First-principles data

Within DD-PBE0 on HSE06 geometries, an Y-for-Si substitution (Y_Si) in alpha-quartz SiO2 (charge 0, spin 1/2, about C1 symmetry) is found to have a combined contribution of all oxygen atoms to the net spin magnetisation of 1.01 electrons, a combined contribution of all silicon atoms to the net spin magnetisation of 0.00 electrons and a combined contribution of all yttrium atoms to the net spin magnetisation of 0.00 electrons.